Task: estimate the r²SCAN+rVV10 result for the reaction Ru(dmpd)* + H2 → RuH(dmpd)* + H* (with that H on an atom that held the fragment) on amorphous SiO2 with 4.1 OH per nm², carrying the product of O-H* + Ru(dmpd)2 → O-Ru(dmpd)* + Hdmpd (slab cell with a surface area of 1.45 nm²) (remark: one patch of a glass that a learned potential made; the precursor's own reaction is doubtful; the slab has a lower form).
Answer: length of the new H-O bond in the product 0.99 Å and length of the new Ru-H bond in the product 1.68 Å

Task: estimate the HSE06 on r²SCAN geometries result for an O atom (bonded to 1 In and 2 Zn; 2.22 Å from the defect) at interstitial H (charge +1; as a hydroxyl; nearest metals Zn at 2.5 Å, In at 2.5 Å, Zn at 2.8 Å, In at 2.8 Å and Zn at 2.8 Å) in non-crystalline In–Ga–Zn oxide with [In]:[Ga]:[Zn] = 1:3:6 (remark: such values missed their lab check; a learned potential made the glass; the sign means little, as η is near 1).
Answer: quadrupole coupling C_Q of ¹⁷O -3.88 MHz

Task: estimate the r²SCAN + T-matrix and Boltzmann transport result for Ca on In's site in zinc-blende InAs (F-43m) (charge -1, no free-carrier scattering, 1e20 defects/cm³) (remark: this method missed its lab check on dopants that give free carriers; the defect's scattering is probably a little low; the host's gap nearly or wholly closes in this functional).
Answer: lattice thermal conductivity at 200 K 15.7 W/(m K), lattice thermal conductivity at 400 K 8.98 W/(m K) and lattice thermal conductivity at 600 K 6.28 W/(m K)

Q: What does LDA give for the 8-formula-unit CaTiO3 perovskite supercell with 2 Y substituted for Ca and 2 Al for Ti (single SQS, zero stress, space group P1, pseudocubic axes with a ≤ b ≤ c) (remark: the same calculation in r2SCAN+rVV10 missed its lab check; the perovskite cell's tilts and polarity may come from its cation order; the cell is polar, so this may be a frozen ferroelectric's response)?
A: The soft-mode frequency along a is 125 cm-1, the soft-mode frequency along b is 190 cm-1, the soft-mode frequency along c is 131 cm-1, the soft-mode share of the ionic permittivity along a is 0.15, the soft-mode share of the ionic permittivity along b is 0.10 and the soft-mode share of the ionic permittivity along c is 0.14.

Task: estimate the harmonic transition-state theory on optB88-vdW//rev-vdW-DF2 result for Co(CH2CHCH2)(CO)(a) → Co(CH2CHCH2)(a) + CO(a), CoAl(110), Al/Co termination (remark: the same calculation in rev-vdW-DF2 missed its lab check on barriers; the program warned about an electronic state).
Answer: log10 of the forward rate constant in s⁻¹ (200 °C) 10.5, log10 of the forward rate constant in s⁻¹ (300 °C) 11.0, log10 of the forward rate constant in s⁻¹ (400 °C) 11.4 and log10 of the backward rate constant in s⁻¹ (300 °C, per site at unit coverages) 5.3

Task: estimate the r2SCAN result for Al_Hf–C_O in HfZrO4 (HZO) (Pc, #7) (polar orthorhombic phase, Hf and Zr in alternate (001) planes, charge +3, on the O site with 2 Hf at 2.04 to 2.13 Å and 1 Zr at 2.17 Å, atom: O with 1 C at 1.29 Å, 1 Hf at 2.16 Å and 1 Zr at 2.51 Å, 1.3 Å from the defect).
Answer: Bader charge of O (ground state) -1.28 e and change in the Bader charge of O (from the perfect crystal) 0.04 e

Task: estimate the DD-PBE0 result for a substitutional nitrogen impurity (N_O) in an amorphous oxide of In and Ga in the atomic ratio 3:1 (O site, d(O–Ga) = 1.84, 1.88 Å and d(O–In) = 2.18 Å in the pristine structure, E_F = E_CBM, chemical potentials from ½N2 and ½O2) (remark: a learned potential made the glass; not checked against measurements, and a related check on crystals missed; a single hole may be bound too weakly; one site in one model).
Answer: formation energy (charge 0) 4.78 eV

Task: estimate the rev-vdW-DF2 result for cyclo-[C(C(CH)(CH3))CHCHC(CH2)CHCH] on Ru(0001) (remark: this method missed its lab check).
Answer: formation energy (against CH4(g) and H2(g)) 6.80 eV

Q: What does LC-ωPBE-D3(BJ)/SMD//B3LYP-D4 give for the aqueous cleavage of the Si-O bond of Si(CH2SiH3)(OH)2-OSiH3 (a cluster model of a low-k film or a silane's monolayer) by water (3 further explicit waters, in pure water, associative path) (remark: this method missed its lab check)?
A: The Gibbs energy of the reactant complex relative to the separated reactants (25 °C) is 14.3 kJ/mol, the Gibbs energy of the intermediate relative to the separated reactants (adduct, 25 °C) is 102.1 kJ/mol and the Gibbs energy of the product complex relative to the separated reactants (25 °C) is 29.5 kJ/mol.

Task: estimate the PBEsol ΔSCF on r²SCAN geometries result for O_N–V_N in beta-silicon nitride (charge 0, on the N site with 3 Si at 1.73 Å and the N site with 3 Si at 1.73 to 1.74 Å, atom: O with 2 Si at 1.65 Å, part of the defect) (remark: such values missed their lab check).
Answer: core-level O 1s binding-energy shift (relative to O on N's site at charge +1) -1.81 eV

Task: estimate the rev-vdW-DF2 result for Si2H6(a) → SiH3SiH2(a) + H(a) on the Rh(111) surface with a preadsorbed chlorine density of 6.0 atoms/nm² (lateral cell area: 1.01 nm²) (remark: this method missed its lab check on clean surfaces' barriers; the saddle has no imaginary mode on a rigid slab; the saddle is mainly another motion than the bond's breaking).
Answer: energy of the transition state relative to the gas-phase reactant -0.30 eV

Task: estimate the CCSD(T)//ωB97X-D3(BJ) result for the gas-phase reaction B(CH3)3 + HCOOH → B(CH3)2(OCHO) + CH4.
Answer: reaction enthalpy at 298 K -112.0 kJ/mol

Task: estimate the LAK ΔSCF on r²SCAN geometries result for an O atom (of a hydroxyl; neighbours Zn at 2.04 Å (which has 4 O), In at 2.29 Å (6 O), In at 2.45 Å (6 O); H at 0.986 Å; 0.99 Å from the defect) at interstitial H (charge -1; as a hydroxyl; nearest metals Zn at 2.4 Å, Ga at 2.7 Å, In at 2.8 Å, In at 2.9 Å and Zn at 3.3 Å) in am-InGaZnO4 (remark: a learned potential made the glass; metals trap two of the electrons, and in HSE06 such forms are almost never as stable as charge +1; includes a lasting rearrangement of the glass; without the cell's charged background, about 0.2 eV higher per unit of positive charge).
Answer: core-level O 1s binding-energy shift (relative to its element's mean in the defect-free film) 0.94 eV

Q: What does PBE0-D3(BJ) give for the gas-phase reaction Lu(OEt)3 → Lu(OH)(OEt)2 + C2H4 (remark: not checked against measurements)?
A: The reaction enthalpy at 298 K is 71.3 kJ/mol and the reaction entropy at 298 K and 1 bar is 158 J/(mol K).

Task: estimate the scalar-relativistic ωB97M-V result for a single gas-phase pair of neutral Cu and Rh atoms (lowest electronic state found, relative to the separated-atom limit) (remark: not checked against measurements).
Answer: interaction energy (1.3 Å apart) 29.60 eV, interaction energy (1.4 Å apart) 17.97 eV, interaction energy (1.5 Å apart) 10.67 eV, interaction energy (1.6 Å apart) 6.051 eV, interaction energy (1.8 Å apart) 1.080 eV and interaction energy (2 Å apart) -1.098 eV

Q: What does HSE06 give for wurtzite-structure AlN containing 2.08 at.% lithium and 4.17 at.% silicon relative to total cations (fully relaxed Al45Si2LiN48 supercell, one special quasi-random structure) (remark: the same calculation in r2SCAN+rVV10 missed its lab check)?
A: The optical permittivity perpendicular to c is 4.14 and the optical permittivity along c is 4.32.